r2SCAN meta-GGA predicts that a dilute Co solute in NiSi2 in Fm-3m (remark: it replaces Ni) has a heat of solution at saturation of -0.15 eV and a change of volume of -3.6 Å³ per solute atom.

r2SCAN meta-GGA gives a dilute Sr impurity in Al2Nb3C in P4132 (remark: it replaces Nb) a heat of solution at saturation of 4.30 eV and a change of volume of 13.8 Å³ per solute atom.

r2SCAN meta-GGA gives a dilute P impurity in C15 Co2Ti in Fd-3m (remark: it replaces Co) a heat of solution at saturation of 0.97 eV and a change of volume of -2.5 Å³ per solute atom.

r2SCAN meta-GGA predicts that a dilute Nb impurity in 211 MAX phase AlCr2C (remark: it replaces Cr) has a heat of solution at saturation of 0.97 eV and a change of volume of 6.9 Å³ per solute atom.

r2SCAN meta-GGA predicts that a dilute Si impurity in full-Heusler GaMnCo2 (remark: it replaces Ga) has a heat of solution at saturation of -0.06 eV and a change of volume of -3.0 Å³ per solute atom.

r2SCAN meta-GGA predicts that a dilute Ca solute in ZrGe2 in Cmcm (remark: it replaces Zr) has a heat of solution at saturation of 0.67 eV and a change of volume of 6.6 Å³ per solute atom.

r²SCAN+rVV10 gives a dilute Ba impurity in In4As3Se in I-42m (remark: it replaces In) a heat of solution at saturation of 1.62 eV and a change of volume of 11.5 Å³ per solute atom.

r2SCAN meta-GGA predicts that a dilute P impurity in Cu3Mg2Si in P63/mmc (remark: it replaces Si) has a heat of solution at saturation of 0.65 eV and a change of volume of -1.0 Å³ per solute atom.

r2SCAN meta-GGA gives a dilute P impurity in PdTa in P4/nmm (remark: it replaces Pd) a heat of solution at saturation of 1.84 eV and a change of volume of -0.8 Å³ per solute atom.

r²SCAN+rVV10 gives a dilute Mg impurity in insizwaite (Bi2Pt) (remark: it replaces Bi) a heat of solution at saturation of 1.25 eV and a change of volume of -4.6 Å³ per solute atom.

r2SCAN meta-GGA predicts that a dilute C solute on Si's site in Zr2Si in I4/mcm has a heat of solution at saturation of 2.40 eV and a change of volume of -10.5 Å³ per solute atom.

r2SCAN meta-GGA predicts that a dilute W impurity in tetragonal YSi2 (remark: it replaces Si) has a heat of solution at saturation of 2.16 eV, a change of volume of 5.1 Å³ per solute atom and a strongest binding with a neighbouring vacancy of 0.26 eV.

r2SCAN meta-GGA gives a dilute Au solute in NiPd3Si4 in P21/m (remark: it replaces Ni) a heat of solution at saturation of 0.50 eV and a change of volume of 8.7 Å³ per solute atom.

r2SCAN meta-GGA gives a dilute Si impurity in Fe2WP12 in Pbcn (remark: it replaces Fe) a heat of solution at saturation of 0.33 eV and a change of volume of 8.3 Å³ per solute atom.

r2SCAN meta-GGA gives a dilute As solute in ZrCuGe2 in P4/nmm (remark: it replaces Ge) a heat of solution at saturation of -0.08 eV and a change of volume of -0.1 Å³ per solute atom.

r2SCAN meta-GGA predicts that a dilute Ga impurity in delta-Al3FeSi2 in Pbcn (remark: it replaces Si) has a heat of solution at saturation of 0.16 eV and a change of volume of 2.9 Å³ per solute atom.

r2SCAN meta-GGA gives a dilute Sb solute in orthorhombic NiGe in Pnma (remark: it replaces Ge) a heat of solution at saturation of 0.61 eV and a change of volume of 7.6 Å³ per solute atom.

r2SCAN meta-GGA gives a dilute Ge impurity in pyrochlore Ir2Bi2O7 (remark: it replaces Bi) a heat of solution at saturation of 0.70 eV and a change of volume of -1.5 Å³ per solute atom.

r2SCAN meta-GGA predicts that a dilute Mn impurity in ZnRhTb in Pnma (remark: it replaces Zn; 4f moments left out) has a heat of solution at saturation of -0.01 eV, a change of volume of 2.4 Å³ per solute atom and a solute moment of 4.0 μB.

r2SCAN meta-GGA predicts that a dilute Pt solute in α-MoSi2 in I4/mmm (remark: it replaces Mo) has a heat of solution at saturation of 2.29 eV and a change of volume of 2.3 Å³ per solute atom.

r2SCAN meta-GGA predicts that a dilute Te impurity in AgCu7 in Fm-3m (remark: it replaces Cu) has a heat of solution at saturation of 1.03 eV and a change of volume of 13.2 Å³ per solute atom.

r²SCAN+rVV10 gives a dilute Rh impurity in ScLaSb in I4/mmm (remark: it replaces Sb) a heat of solution at saturation of 0.94 eV and a change of volume of -9.9 Å³ per solute atom.

r2SCAN meta-GGA predicts that a dilute V solute in Ca5Ir3O12 in P-62m (remark: it replaces Ir) has a heat of solution at saturation of 1.30 eV, a change of volume of -2.6 Å³ per solute atom and a solute moment of 0.7 μB.

r2SCAN meta-GGA gives a dilute La impurity in L12 AgCu3 in Pm-3m (remark: it replaces Ag) a heat of solution at saturation of 2.27 eV and a change of volume of 16.7 Å³ per solute atom.